Simulation summary

Task: estimate the PBE+D3(BJ) result for a 2D form of W3NbS4Se4 in #160 (1 layer) (remark: doubtful).
Answer: workfunction 5.2 eV

Q: What does DFT-PBEsol give for a neutral missing aluminum atom (v_Al) in AlIn3P3Sb in #160 (32-atom cell) (remark: doubtful: the moment doesn't fit the electron count, so bands are partly filled on this k-mesh)?
A: The net spin magnetisation per cell is 1.226 μB and the maximum site-projected spin moment is 0.152 μB.

Q: What does DFT (LDA) give for a neutral missing hafnium atom (v_Hf) in NbHf2TiO8 in #12 (36-atom cell)?
A: The average outward displacement of the defect's nearest neighbors is 0.127 Å and the greatest distance moved by any host atom is 0.209 Å.

Q: What does DFT (r2SCAN) give for rhodium-site iron (Fe_Rh) in CuAl2-type RhZr2 (1 in 8)?
A: The a is 6.456 Å, the unit cell dimension c is 5.703 Å, the mean dopant–neighbour distance over the 10 closest atoms is 2.750 Å and the ΔV_atom/V_atom is -0.266 %.

Q: What does DFT (r2SCAN) give for RuIrO4 in P-421m?
A: The near-Fermi-level density of states (DOS, window half-width ≈ 0.4 eV) is 0.461 states/eV per atom.

Task: estimate the rev-vdW-DF2 result for the (010) surface plane of In2YN3 in #71 (7.2 Å film).
Answer: valence band maximum below the vacuum level 4.4 eV

Q: What does DFT-PBE give for a 2D form of As2Se3?
A: The valence band maximum below the vacuum level is 5.5 eV.

Task: estimate the DFT-PBE result for nitrogen-site arsenic (As_N) in cubic Cu3N (1 in 8) (remark: doubtful: it includes the strain energy of another functional's geometry).
Answer: substitution energy E_sub 1.3 eV